First-principles data

We ran r2SCAN+rVV10 on r2SCAN geometries on the recoil ejection of H from the surface of initially clean asymmetric-dimer Ge(100)-p(2×2) with HF added to a coverage of 3.1 × 10¹⁴ cm⁻² (outward normal impulse on the hydrogen atom, bound to 1 surface germanium atom and recessed 0.12 Å from the highest atom, 1.28 nm² simulation cell at 0 K) (remark: the same calculation in r2SCAN missed its lab check on differences between elements' cohesive energies) and found that its unrelaxed removal energy of neutral H (all atoms fixed) is 3.17 eV. When the recoil ejection of Ga(OH2) from the surface of bare amorphous InGaZnO4 plus 12.0 HCl/nm² (COM kick to Ga(OH2) along the outward normal, 4 Ga-O bonds to slab, group's Ga at depth 6.90 Å from topmost atom, A_cell = 1.16 nm², T = 0 K) is calculated with PBEsol on r2SCAN geometries (remark: not checked against measurements; a learned potential made the glass), the E_removal (neutral Ga(OH2) to infinite separation, unrelaxed) is 14.04 eV. We ran PBEsol on r2SCAN geometries on the recoil ejection of MoBr from the surface of pristine Mo(110) after an uptake of 3.6 Br atoms nm⁻² (kick along the outward normal to the group MoBr as a whole with ligands that it shared with its neighbours, which has 10 Mo-Mo and 2 Br-Mo bonds to the surface and whose Mo lies 2.07 Å below the highest atom, 0.84 nm² cell at 0 K) (remark: the same calculation in r2SCAN missed its lab check on differences between elements' cohesive energies) and found that its E_removal (neutral MoBr to infinite separation, unrelaxed) is 9.93 eV. We ran r2SCAN+rVV10 on r2SCAN geometries on the recoil ejection of Cl from the surface of H-capped Si0.5Ge0.5(100)-(2×1) surface (one H per dimer atom) in which 3.3 H per nm² have been exchanged for Cl (Cl recoil perpendicular to and away from the surface, outermost site, 1 Cl–Si surface bond, cell area 1.22 nm², 0 K) (remark: not checked against measurements) and found that its unrelaxed removal energy of neutral Cl (all atoms fixed) is 4.25 eV. We ran RPBE on r2SCAN geometries on the recoil ejection of N from the surface of pristine Cu(111) after an uptake of 18.2 N atoms nm⁻² (nitrogen at the very top of the slab, attached through 4 N–Cu bonds, recoiling perpendicularly outward, 0 K, 0.66 nm² cell) (remark: the same calculation in r2SCAN missed its lab check on differences between elements' cohesive energies) and found that its unrelaxed removal energy of neutral N (all atoms fixed) is 5.13 eV. When the recoil ejection of H from the surface of (100) silicon substrate, originally bare with buckled dimers in a p(2×2) pattern, that has taken up 1.7 × 10¹⁴ H atoms cm⁻² (H recoil perpendicular to and away from the surface, outermost site, 1 H–Si surface bond, cell area 1.18 nm², 0 K) is calculated with PBEsol on r2SCAN geometries (remark: the same calculation in r2SCAN missed its lab check on differences between elements' cohesive energies), the unrelaxed removal energy of neutral H (all atoms fixed) is 3.47 eV. When the recoil ejection of O from the surface of initially bare cubic TaN(100), then modified (N replaced by O: 2.6 per nm²) (kick along the outward normal to the O atom, which has 1 O-Ta bond to the surface and is outermost, 0.77 nm² cell at 0 K) is calculated with r2SCAN+rVV10 on r2SCAN geometries (remark: not checked against measurements), the unrelaxed removal energy of neutral O (all atoms fixed) is 8.72 eV. When the recoil ejection of Cl from the surface of amorphous HfO2 with 6.7 OH per nm², then modified (OH replaced by Cl: 1.7 per nm²) (kick along the outward normal to the Cl atom, which has 2 Cl-Hf bonds to the surface and lies 2.32 Å below the highest atom, 1.19 nm² cell at 0 K) is calculated with r2SCAN+rVV10 on r2SCAN geometries (remark: not checked against measurements; a learned potential made the glass), the unrelaxed removal energy of neutral Cl (all atoms fixed) is 5.90 eV. We ran RPBE on r2SCAN geometries on the recoil ejection of Si from the surface of bare CoSi2(111), ending in a Si-Co-Si trilayer (kick along the outward normal to the Si atom, which has 3 Si-Si and 3 Si-Co bonds to the surface and is outermost, 1.10 nm² cell at 0 K) (remark: not checked against measurements) and found that its unrelaxed removal energy of neutral Si (all atoms fixed) is 5.40 eV. We ran r2SCAN+rVV10 on r2SCAN geometries on the recoil ejection of H2O from the surface of α-quartz SiO2(0001) with 9.7 geminal silanols per nm² after addition of 0.7 HF per nm² (H2O kicked as a whole along the outward surface normal, no covalent bonds to the surface, O 0.68 Å below the highest atom, 1.44 nm² cell, 0 K) (remark: not checked against measurements) and found that its E_removal (neutral H2O to infinite separation, unrelaxed) is 0.87 eV. We ran DFT (r2SCAN) on the recoil ejection of MoO2 from the surface of single-layer MoS2 in which S has been replaced by O at a density of 2.9 per square nanometre (whole-group outward normal kick of MoO2 (shared ligands counted), surface bonds 4 Mo-S + 4 O-Mo, Mo depth 1.66 Å below the highest atom, 1.40 nm² cell at 0 K) (remark: not checked against measurements) and found that its E_removal (neutral MoO2 to infinite separation, unrelaxed) is 17.06 eV. We ran r2SCAN+rVV10 on r2SCAN geometries on the recoil ejection of AlF from the surface of fluorinated α-Al2O3(1-102), with 8.2 terminal F and 8.2 bridging F per nm² (kick along the outward normal to the group AlF as a whole, which has 3 Al-O and 2 Al-F bonds to the surface and whose Al lies 1.57 Å below the highest atom, 1.22 nm² cell at 0 K) (remark: not checked against measurements) and found that its E_removal (neutral AlF to infinite separation, unrelaxed) is 11.31 eV.